DFT results

tetragonal BaTiO3 with Ta replacing Ti at the 180° domain wall on (100) (epitaxially strained to SrTiO3 (a and b fixed), charge state q = +1, defect at fractional coordinates (0.5, 0.5, 0.5) of the non-polar parent cell, one defect per 65 Å² of wall, planar wall motion) was studied in r2SCAN on r2SCAN+rVV10 geometries (remark: not checked against measurements; uncorrected for its images' field, which can attract the wall), where its energy barrier for the DW to step through the point defect, hard direction of motion equals 0.235 eV.

polar orthorhombic Pca2₁ HfO2 with an O vacancy at the 180° domain wall on (010) (with the tetragonal pattern kept and the polar layers in register, at -1% biaxial strain across the polar axis, charge 0, defect at (0.25, 0.25, 0.25) of the non-polar parent's cell, 4-fold O site, one defect per 53 Å² of wall, wall moving with oxygen staying in its cation tetrahedron) was studied in PBEsol on r2SCAN+rVV10 geometries (remark: not checked against measurements), where its activation energy for the domain wall to step through the defect (easier direction) equals 0.147 eV, its energy barrier for the DW to step through the point defect, hard direction of motion equals 0.247 eV, its overall energy barrier for the domain wall to pass the defect, easier direction equals 0.268 eV, its overall barrier to wall passage through the defect, higher-barrier direction equals 0.268 eV and its Eb of the pristine domain wall (same wall area) equals 0.182 eV.

Mg on the Hf sublattice at the 180° domain boundary on (100) in polar orthorhombic HfO2 (Pca2_1, No. 29) (reversed-tetragonal wall with registered polar layers, Q = -2, defect located at (0, 0, 0) in the non-polar parent's cell, one defect per 51 Å² of domain wall, DW motion with oxygen crossing the cation layer) was studied in LDA on r2SCAN+rVV10 geometries (remark: not checked against measurements; uncorrected for its images' field, which can attract the wall), where its activation energy for the domain wall to step through the defect (easier direction) equals 0.028 eV, its energy barrier for the DW to step through the point defect, hard direction of motion equals 0.534 eV, its overall energy barrier for the domain wall to pass the defect, easier direction equals 0.474 eV and its overall barrier to wall passage through the defect, higher-barrier direction equals 0.534 eV.

Within r2SCAN on r2SCAN+rVV10 geometries, W on the Hf sublattice at the 180° domain boundary on (100) in polar orthorhombic HfO2 (Pca2_1, No. 29) (reversed-tetragonal wall with registered polar layers, Q = +2, defect located at (0, 0, 0) in the non-polar parent's cell, one defect per 51 Å² of domain wall, DW motion with oxygen crossing the cation layer) (remark: not checked against measurements; uncorrected for its images' field, which can attract the wall) is found to have an activation energy for the domain wall to step through the defect (easier direction) of 0.185 eV, an energy barrier for the DW to step through the point defect, hard direction of motion of 0.280 eV, an overall energy barrier for the domain wall to pass the defect, easier direction of 0.250 eV and an overall barrier to wall passage through the defect, higher-barrier direction of 0.280 eV.